compound & space group & method & remark & result \\
\hline
Sb4O5 & P3m1, trigonal & r2SCAN with independent particles and HSE06's gap, where absorption reaches 1 per μm & by direct transitions alone, 0.20 eV above the indirect gap & threshold energy hν for an absorption coefficient of 1 per micron 3.11 eV \\
KGa2 & Imma, orthorhombic & GGA-PBE & - & ΔEf -0.1 eV/atom \\
Nb6PtCd & Pm-3, cubic & r²SCAN & - & ΔEf -0.2 eV/atom \\
Pd2BiSb & P-6m2, hexagonal & r²SCAN & - & ρ 9.99 g cm⁻³; atomization energy per atom 3.45 eV/atom; N(EF) 0.48 per eV per atom \\
ZrSe3 & P21/m, monoclinic & r2SCAN+rVV10 & - & ΔEf -1.2 eV/atom \\
MnGe3Te4 & Pm, monoclinic & r2SCAN+rVV10 & - & ρ 6.22 g cm⁻³; energy above the convex hull of competing phases 41 meV atom⁻¹; atomization energy per atom 3.36 eV/atom \\
Pt3Hg2Zn & P4/mmm, tetragonal & HSE06, intrinsic part, bands filled at 300 K & - & intrinsic spin Hall conductivity calculated with HSE06 520 ħ/e S/cm; HSE06 intrinsic SHC for a spin current polarized along its flow direction 0 ħ/e S/cm \\
Zr5Bi3Sb & P63/mcm, hexagonal & PBEsol, quasi-harmonic to first order & - & average linear thermal expansion coefficient at 300 K (PBEsol) 11.6 10⁻⁶/K; average αL (PBEsol, 300–1000 K) 12.0 10⁻⁶/K; mode-averaged Grüneisen parameter at 300 K calculated with the PBEsol functional 2.02; PBEsol thermal pressure coefficient at 300 K 3.63 MPa/K \\
Lu2ScRuC4 & Immm, orthorhombic & r²SCAN & - & volume 12 Å3/atom \\
Rb2ZnGeSe4 & I-4, tetragonal & r²SCAN & - & ρ 4.27 g cm⁻³; energy above the convex hull of competing phases 28 meV atom⁻¹; atomization energy per atom 3.08 eV/atom \\
MgGeO3 & C2/m, monoclinic & DD-r2SCANH with spin-orbit coupling & - & DD-r2SCANH minimum direct gap minus fundamental gap 0.00 eV \\
Ac2MgZrO6 & P21/c & GGA-PBEsol & - & net spin moment 0.0 μ_B/atom \\